Calculated properties

We ran r²SCAN-D4/SMD//B3LYP-D4 on the B–F bond-breaking reaction between [B(OH)₃-F]⁻ and OH⁻ in aqueous medium (3 extra explicit H2O, [etchant] = 1 M, dissociative mechanism) (remark: this method missed its lab check; continuum solvation is poor at so high a charge) and found that its Gibbs free energy of the reactant complex relative to the separated reactants at 25 °C is 28.3 kJ mol⁻¹, its Gibbs energy of the first transition state relative to the separated reactants (B-F breaks, 25 °C) is 41.8 kJ/mol, its G(intermediate) − G(separated reactants) at 25 °C (bond cleaved, no new bond in its place) is 7.9 kJ mol⁻¹, its relative Gibbs energy of TS2 (B-O formation and H transfer, 25 °C, separated reactants = 0) is 45.7 kJ mol⁻¹ and its Gibbs free energy of the product complex relative to the separated reactants at 25 °C is -0.6 kJ mol⁻¹.
We ran ωB97M-V/SMD//B3LYP-D4 on the aqueous oxidation of the Si-H bond of Si(OSiH3)3-H (a cluster model of silicon's native oxide) by H2O2 with H3O⁺ (stepwise oxidation by 1 molar preassociated etchant with 3 added explicit waters) (remark: this method missed its lab check) and found that its Gibbs free energy of the reactant complex relative to the separated reactants at 25 °C is 30.3 kJ mol⁻¹, its ΔG‡(TS1) relative to separated reactants (Si–O formation + 2 H transfers, 25 °C) is 87.3 kJ mol⁻¹, its ΔGIM relative to the sum of the isolated reactants (adduct intermediate, T = 25 °C) is 79.5 kJ mol⁻¹, its Gibbs energy of the second transition state relative to the separated reactants (H-O forms, Si-H breaks, O-O breaks and 2 H transfers, 25 °C) is 122.7 kJ/mol and its Gibbs free energy of the product complex relative to the separated reactants at 25 °C is -438.0 kJ mol⁻¹.
When Si–O bond cleavage by aqueous F⁻ in the low-k organosilicate cluster model Si(OSiH₃)(CH₃)₂-OSiH₃ (explicit solvation by 3 extra waters, 1 molar etchant, direct channel, not via an adduct) is calculated with ωB97M-V/SMD//B3LYP-D4 (remark: this method missed its lab check), the Gibbs free energy of the reactant complex relative to the separated reactants at 25 °C is 39.1 kJ mol⁻¹, the Gibbs energy of activation Δ‡G at 25 °C referenced to the separated reactants (Si–F bond making, Si–O bond breaking) is 113.6 kJ mol⁻¹ and the Gibbs free energy of the product complex relative to the separated reactants at 25 °C is 57.2 kJ mol⁻¹.
We ran PBE0-D3(BJ)/SMD//B3LYP-D4 on the cleavage of the In–As bond by HF in water for the In(OH)₂(H₂O)-AsH₂ cluster model of InAs (with 3 extra explicit water molecules and 1 M etchant, route where the new group first attaches to the metal) (remark: this method missed its lab check; includes the metal's uptake of water; the metal may hold too few waters) and found that its Gibbs free energy of the reactant complex relative to the separated reactants at 25 °C is -20.8 kJ mol⁻¹, its ΔG for forming the first intermediate, with the bond unbroken and a new non-water ligand on the metal, from the separate reactants at 25 °C is -2.7 kJ mol⁻¹, its TS2 free energy vs. free reactants (3 H transfers, 25 °C) is 57.3 kJ mol⁻¹, its relative Gibbs energy ΔG of INT2 (bond uncleaved, incoming non-water group bound to the metal, 25 °C, separated reactants as zero) is 19.8 kJ mol⁻¹, its ΔG(TS3, In–As cleavage) vs. separated reactants at 25 °C is 38.9 kJ mol⁻¹ and its Gibbs free energy of the product complex relative to the separated reactants at 25 °C is 28.3 kJ mol⁻¹.
When the aqueous cleavage of the Si-Ge bond of Si(OSiH3)2(GeH3)-GeH3 (a cluster model of SiGe under its native oxide) by OH⁻ (3 further explicit waters, etchant at 1 mol/L, associative path) is calculated with ωB97M-V/SMD//B3LYP-D4 (remark: this method missed its lab check), the Gibbs free energy of the reactant complex relative to the separated reactants at 25 °C is 35.5 kJ mol⁻¹, the G_rel of the Si–O bond-forming, H-transfer transition state TS1 (25 °C, zero at separated reactants) is 36.3 kJ mol⁻¹, the G_rel of the 1st intermediate (adduct, T = 25 °C, referenced to separated reactants) is -5.9 kJ mol⁻¹, the Gibbs energy of the 2nd intermediate with respect to the infinitely separated reactants at 25 °C (bond ruptured, new group attached to the centre) is -42.0 kJ mol⁻¹, the ΔG(separated reactants → H-transfer TS3) at 25 °C is -30.1 kJ mol⁻¹ and the Gibbs free energy of the product complex relative to the separated reactants at 25 °C is -119.8 kJ mol⁻¹.
We ran r²SCAN-D4/SMD//B3LYP-D4 on HCl attack in aqueous solution that breaks the Si–Si bond of the silicon model compound SiH₃-SiH₃ (3 additional explicit water molecules, 1 M preassociated etchant, direct pathway without adduct formation) (remark: this method missed its lab check) and found that its Gibbs free energy of the reactant complex relative to the separated reactants at 25 °C is 29.4 kJ mol⁻¹ and its Gibbs energy of the transition state relative to the separated reactants (Si-Cl forms, Si-Si breaks and H transfer, 25 °C) is 135.8 kJ/mol.
When the oxidation of the In–P bond in In(OH)₂(H₂O)-PH₂ (a cluster model of InP) by aqueous H₂O₂ in the presence of H₃O⁺ (stepwise oxidation by 1 molar preassociated etchant with 3 added explicit waters) is calculated with r²SCAN-D4/SMD//B3LYP-D4 (remark: this method missed its lab check; includes the metal's uptake of water; the metal may hold too few waters), the Gibbs free energy of the reactant complex relative to the separated reactants at 25 °C is -57.8 kJ mol⁻¹, the Gibbs energy of the first transition state relative to the separated reactants (P-O forms, O-O breaks and 2 H transfers, 25 °C) is -3.7 kJ/mol, the Gibbs energy of the first intermediate relative to the separated reactants (with the bond whole and no new group other than water on the metal after the oxidant has split, 25 °C) is -362.9 kJ/mol, the Gibbs energy of the second intermediate relative to the separated reactants (with the bond whole and a new group other than water on the metal after the oxidant has split, 25 °C) is -364.8 kJ/mol, the free energy of the In–O bond-forming transition state TS3 relative to the isolated reactants at 25 °C is -346.1 kJ mol⁻¹ and the Gibbs energy of the third intermediate relative to the separated reactants (with the bond whole and a new group other than water on the metal after the oxidant has split, 25 °C) is -365.1 kJ/mol.
We ran ωB97M-V/SMD//B3LYP-D4 on Si–O bond cleavage in SiF₃-OB(OH)₃⁻ (borosilicate glass cluster model) by H₃PO₄ in aqueous solution (1 M etchant, 3 more waters treated explicitly, associative channel) (remark: this method missed its lab check) and found that its Gibbs free energy of the reactant complex relative to the separated reactants at 25 °C is -1.3 kJ mol⁻¹, its Gibbs free energy of the first transition state (Si-O bond formation) relative to the separated reactants at 25 °C is 15.3 kJ mol⁻¹, its G_rel of the 1st intermediate (adduct, T = 25 °C, referenced to separated reactants) is -0.1 kJ mol⁻¹, its Gibbs free energy change from the isolated reactants to the second transition state (hydrogen transfer) at 25 °C is 25.7 kJ mol⁻¹, its relative Gibbs energy of the adduct INT2 (25 °C, separated reactants as zero) is 11.8 kJ mol⁻¹ and its free energy of the Si–O bond-forming transition state TS3 relative to the isolated reactants at 25 °C is 17.9 kJ mol⁻¹.
We ran LC-ωPBE-D3(BJ)/SMD//B3LYP-D4 on neutral hydrolysis of the Si–C bond of the SiC or SiCO model cluster Si(OH)₃-CH(SiH₃)₂ in water (pure water, 3 explicit water molecules added, via the associative pathway) (remark: this method missed its lab check) and found that its Gibbs free energy of the reactant complex relative to the separated reactants at 25 °C is 14.0 kJ mol⁻¹, its ΔGIM relative to the sum of the isolated reactants (adduct intermediate, T = 25 °C) is 107.8 kJ mol⁻¹, its G(TS2) − ΣG(isolated reactants) for Si–C breaking with 3 H transfers at 25 °C is 161.8 kJ mol⁻¹ and its Gibbs free energy of the product complex relative to the separated reactants at 25 °C is -59.4 kJ mol⁻¹.
We ran r²SCAN-D4/SMD//B3LYP-D4 on cleavage of the Si–O bond in Si(CH₃)₂(OH)-OSiH₃, a molecular model of low-k organosilicate glass, by aqueous H₃PO₄ (explicit solvation by 3 extra waters, 1 molar etchant, direct channel, not via an adduct) (remark: this method missed its lab check) and found that its Gibbs free energy of the reactant complex relative to the separated reactants at 25 °C is 12.8 kJ mol⁻¹, its ΔG(separated reactants → TS, 25 °C) for concerted Si–O bond formation and cleavage with 2 H transfers is 89.7 kJ mol⁻¹ and its Gibbs free energy of the product complex relative to the separated reactants at 25 °C is 11.4 kJ mol⁻¹.
We ran PBE0-D3(BJ)/SMD//B3LYP-D4 on the aqueous cleavage of the Si-O bond of Si(OH)2-O in the ring Si(OH)2O(Si(OH)2O)3 (a cluster model of SiO2) by H3PO4 (1 M etchant, 3 more waters treated explicitly, associative channel) (remark: this method missed its lab check) and found that its Gibbs free energy of the reactant complex relative to the separated reactants at 25 °C is -20.4 kJ mol⁻¹, its Gibbs free energy of the first transition state (Si-O bond formation) relative to the separated reactants at 25 °C is 41.8 kJ mol⁻¹, its ΔGIM relative to the sum of the isolated reactants (adduct intermediate, T = 25 °C) is 37.5 kJ mol⁻¹, its G_rel of transition state 2 (H transfer and Si–O bond rupture, 25 °C, zero at the isolated reactants) is 54.8 kJ mol⁻¹ and its Gibbs free energy of the product complex relative to the separated reactants at 25 °C is 2.5 kJ mol⁻¹.
We ran PBE0-D3(BJ)/SMD//B3LYP-D4 on the reaction of H₃O⁺(aq) with the TiO₂ model cluster TiF₃-OTi(OH)₃ that hydrolyzes the Ti–O bond (hydrolytic pathway, 1 M etchant, 3 added explicit waters) (remark: this method missed its lab check; probably too high, as the hydronium must stay beside the bond; includes the metal's uptake of water; the metal may hold too few waters; forms with a further bridge, which can be much lower, were left out) and found that its Gibbs free energy of the reactant complex relative to the separated reactants at 25 °C is -7.2 kJ mol⁻¹, its free energy change from the separate reactants to the Ti-O bond-breaking transition state at 25 °C is 44.0 kJ mol⁻¹ and its Gibbs free energy of the product complex relative to the separated reactants at 25 °C is 33.9 kJ mol⁻¹.
When the aqueous cleavage of the Si-O bond of Si(OH)-O at a corner of the cube Si8O12, whose other corners bear H (a cluster model of SiO2) by HF2⁻ (1 M etchant, 3 more waters treated explicitly, associative channel) is calculated with r²SCAN-D4/SMD//B3LYP-D4 (remark: this method missed its lab check), the Gibbs free energy of the reactant complex relative to the separated reactants at 25 °C is 12.3 kJ mol⁻¹, the ΔGIM relative to the sum of the isolated reactants (adduct intermediate, T = 25 °C) is 6.9 kJ mol⁻¹, the G_rel of transition state 2 (H transfer and Si–O bond rupture, 25 °C, zero at the isolated reactants) is 45.8 kJ mol⁻¹ and the Gibbs free energy of the product complex relative to the separated reactants at 25 °C is 3.1 kJ mol⁻¹.
When the aqueous oxidation of the Si-H bond of Si(OSiH3)2(SiH3)-H (a cluster model of silicon's native oxide) by HO2⁻ (extra explicit H2O: 3, etchant: 1 mol/L, reaction type: multistep oxidation) is calculated with r²SCAN-D4/SMD//B3LYP-D4 (remark: this method missed its lab check), the Gibbs free energy of the reactant complex relative to the separated reactants at 25 °C is 26.4 kJ mol⁻¹, the ΔGIM relative to the sum of the isolated reactants (adduct intermediate, T = 25 °C) is -11.5 kJ mol⁻¹, the ΔG(25 °C) for separated reactants → TS2 (Si–H and O–O cleavage with H–O formation and H transfer) is -1.1 kJ mol⁻¹ and the Gibbs free energy of the product complex relative to the separated reactants at 25 °C is -467.0 kJ mol⁻¹.
We ran r²SCAN-D4/SMD//B3LYP-D4 on the aqueous-phase hydrolysis of the Sn-O linkage by water in the Sn(OH)₂F-OSn(OH)₃ cluster representing SnO₂ (hydrolytic cleavage in neat water with 3 additional explicit waters) (remark: this method missed its lab check; includes the metal's uptake of water; the metal may hold too few waters; forms with a further bridge, which can be much lower, were left out) and found that its Gibbs free energy of the reactant complex relative to the separated reactants at 25 °C is -120.8 kJ mol⁻¹, its free energy change from the separate reactants to the Sn-O bond-breaking transition state at 25 °C is -75.8 kJ mol⁻¹ and its Gibbs free energy of the product complex relative to the separated reactants at 25 °C is -91.1 kJ mol⁻¹.
We ran ωB97M-V/SMD//B3LYP-D4 on Si-O bond breaking by OH⁻ (aqueous, SiO_xN_y cluster model Si(NH₂)₂(OH)-OSiH₃) (1 M etchant, 3 more waters treated explicitly, associative channel) (remark: this method missed its lab check) and found that its Gibbs free energy of the reactant complex relative to the separated reactants at 25 °C is -7.1 kJ mol⁻¹, its G_rel of the Si–O bond-forming, H-transfer transition state TS1 (25 °C, zero at separated reactants) is 50.9 kJ mol⁻¹, its ΔGIM relative to the sum of the isolated reactants (adduct intermediate, T = 25 °C) is 15.3 kJ mol⁻¹, its G(TS2) − G(separated reactants) for the Si–O bond-breaking step at 25 °C is 33.3 kJ mol⁻¹ and its Gibbs free energy of the product complex relative to the separated reactants at 25 °C is 9.8 kJ mol⁻¹.